Calculations on an ordered monolayer of the phosphonic acid C4H11O3P (R-PO(OH)2 → RPO3H* + ½ H2, R = butyl) on pristine (111) facet of Al (4.15 molecules/nm², 2 per cell) with rev-vdW-DF2 (remark: this kind of calculation missed its lab check; such tilts were far too large) yield an average tail tilt angle from the surface normal of 41.5 degrees. Calculations on an ordered monolayer of the phosphonic acid C6H7O3P (R-PO(OH)2 → RPO3H* + ½ H2, R = phenyl) on pristine (110) facet of W (4.04 molecules/nm², 2 per cell) with rev-vdW-DF2 (remark: this kind of calculation missed its lab check; such tilts were far too large; a ring has leant over, and binds through its carbons; a proton has passed between the heads, so the equation gives their average form) yield an average tail tilt angle from the surface normal of 70 degrees. With rev-vdW-DF2, we obtain for an ordered monolayer of the phosphonic acid C12H27O3P (R-PO(OH)2 → RPO3H* + H*, R = dodecyl, H* on a surface anion) on adsorbate-free rutile-type GeO₂(110) (3.74 molecules/nm², 2 per cell) (remark: this kind of calculation missed its lab check; sensitive to the slab's thickness; such tilts were far too large) an average tail tilt angle from the surface normal of 49.5 degrees. Calculations on an ordered monolayer of the carboxylic acid C13H26O2 (R-COOH → RCOO* + H*, R = dodecyl, H* on a surface anion) on unpassivated (010) face of β-Ga₂O₃ (2.91 molecules/nm², 2 per cell) with rev-vdW-DF2 (remark: this kind of calculation missed its lab check; such tilts were far too large) yield an average tail tilt angle from the surface normal of 59 degrees. With rev-vdW-DF2, we obtain for an ordered monolayer of the thiol C7H8S (R-SH → RS* + H*, R = benzyl, H* on a surface anion) on pristine m-HfO₂(001) (2.53 molecules/nm², 2 per cell) (remark: this kind of calculation missed its lab check; such tilts were far too large; includes a rearrangement of the surface) an average tail tilt angle from the surface normal of 65 degrees. Calculations on an ordered monolayer of the alcohol C8H18O (R-OH → RO* + ½ H2, R = octyl) on bare Au(111) (5.49 molecules per nm², 2 per cell) with rev-vdW-DF2 (remark: this kind of calculation missed its lab check; such tilts were far too large; without the herringbone reconstruction) yield an average tail tilt angle from the surface normal of 25 degrees.